Simulation summary

1. Cu13Ti2Sc11O26 (#2), two dopants in close proximity: r2SCAN0 calculated highest occupied to lowest unoccupied eigenvalue gap 3.549 eV, total magnetic moment per cell 2 Bohr magnetons, largest atomic spin magnetic moment 0.786 Bohr magnetons